Computed values

- SiOC(CH3)(CHC(CH3)(O))_ad → acac_ad + Si_ad on ruthenium (0001), acac: acetylacetonate: RPBE//rev-vdW-DF2 (remark: not checked against measurements) reaction energy relative to isolated adsorbed species, without coadsorbate interactions -0.04 eV
- amorphous SiO2 with 4.1 OH/nm², reaction O-H* + Ru(cymene)(chd) → O-Ru(cymene)(chd·H)* (Ru(cymene)(chd) = (1,3-cyclohexadiene)(p-cymene)ruthenium) at a full inhibitor layer of acetic acid (bound by AcOH + OH* → C2H3O2* + H2O; 3.4 per nm²), less one molecule per cell,, 1.45 nm² periodic slab model: optB88-vdW//r2SCAN+rVV10 (remark: not checked against measurements; one patch of a glass that a learned potential made; the slab has a lower form) E(adsorbed products) − E(separated reactants) -0.69 eV
- a-Si3N4 slab terminated by NH2 (4.3 nm⁻²) and NH (4.3 nm⁻²), reaction N-H* + HfCp(NMe2)3 → N-Hf(C5H5)(NMe2)2* + HNMe2 (HfCp(NMe2)3 = (cyclopentadienyl)tris(dimethylamido)hafnium) at a full inhibitor layer of 1,2,4-triazole (bound by triazole + NH2* → C2H2N3* + NH3; 3.4 per nm²), 1.16 nm² periodic slab model: rev-vdW-DF2//r2SCAN+rVV10 (remark: not checked against measurements; its edge-sharing tetrahedra may be unusually reactive; one patch of a glass that a learned potential made; the separated products may be too high; the slab has a lower form) reaction energy from the separated reactants to the separated products 0.02 eV
- clean (110) surface of tungsten, reaction HfCp2Me2 → Hf(C5H5)2Me* + Me* (HfCp2Me2 = bis(cyclopentadienyl)dimethylhafnium) at a full inhibitor layer of (dimethylamino)trimethylsilane (bound by SiMe3(NMe2) → SiC5H14N* + ½ H2; 2.0 per nm²), less one molecule per cell,, 1.48 nm² periodic slab model: r2SCAN+rVV10 (remark: not checked against measurements) E(adsorbed products) − E(separated reactants) -2.29 eV
- clean (110) surface of molybdenum, reaction Mo(C6H6)2 → C12H11Mo* + H* (by C-H scission) at a full inhibitor layer of bis(dimethylamino)dimethylsilane (bound by SiMe2(NMe2)2 → SiC6H17N2* + ½ H2; 2.0 per nm²), less one molecule per cell,, 1.54 nm² periodic slab model: rev-vdW-DF2//r2SCAN+rVV10 (remark: not checked against measurements; a structure isn't fully relaxed; the inhibitors move aside, over an unknown barrier) E(adsorbed products) − E(separated reactants) -2.75 eV
- 2×1-reconstructed Si(001) with rebonded SB steps, otherwise H-terminated, reaction AsH2* + H* → AsH* + H2(g) (elimination from an adsorbed fragment; the group's H leaves with the other site's H) at two neighbouring rebonded atoms at a step's foot (Si-AsH2 and Si-H), 4.73 nm² simulation cell: RPBE//r2SCAN+rVV10 (remark: not checked against measurements; its electronic state is in doubt; the path's product lies well above the lowest) energy change of reaction, final state = separated products 1.82 eV, desorption energy of the gaseous product -0.11 eV
- loss of one H atom from adsorbed Ti(NH2)F3 to the N/Ti-terminated TiN(100) surface, leaving Ti(NH)F3* and H*: RPBE//rev-vdW-DF2 (remark: this method puts whole depositions too far uphill) reaction energy relative to isolated adsorbed species, without coadsorbate interactions 0.90 eV
- CH3CH(CH3)OH(a) → CH3C(CH3)OH(a) + H(a) on the Co(0001) facet: r2SCAN+rVV10//rev-vdW-DF2 (remark: not checked against measurements) reaction energy relative to isolated adsorbed species, without coadsorbate interactions 0.30 eV